First-principles data

tetragonal Ag$_4$TiZr (space group P4/mmm, No. 123) was studied in r²SCAN (remark: elastically unstable), where its elastic stiffness C11 equals 127 GPa, its elastic stiffness C12 equals 131 GPa, its elastic stiffness C13 equals 93.6 GPa, its elastic stiffness C33 equals 173 GPa, its elastic stiffness C44 equals 61.5 GPa and its elastic stiffness C66 equals 95.2 GPa.